Formula & Symmetry & Case & expt. & Theory & Result \\
\hline
RhCuAl₂ & #25 & neutral rhodium-on-aluminum antisite defect (next to 6 Cu and 2 Rh), 24-atom cell & - & DFT (PBEsol) & average nearest-neighbor outward relaxation at the defect site 0.105 Å; largest displacement of a host atom 0.216 Å \\
Na9Cd2Ag16 & P-62m & far pair & - & DFT (PBEsol) & a 8.450 Å; cell parameter along the c axis 8.444 Å; d_min(Cd–Cd) 4.879 Å \\
wurtzite AlN & - & germanium dopant on a nitrogen site, under +2.4% of biaxial strain in the (0001) plane, 1 in 24 & undoped AlN (adamantine, P63mc): band gap = 6.2 eV (300 K) & HSE06+D3(BJ)-ATM & theoretical maximum gap around the Fermi energy 1.937 eV; theoretical HOMO-LUMO energy gap ΔEHL 1.176 eV; cell spin magnetic moment 1 μ_B; maximum local spin moment 0.169 μ_B \\
Mg3B2O6 & Pnnm & neutral Mg vacancy (site 1 of 2), 44-atom cell & - & DFT (PBEsol) & average nearest-neighbor outward relaxation at the defect site 0.130 Å; largest displacement of a host atom 0.164 Å \\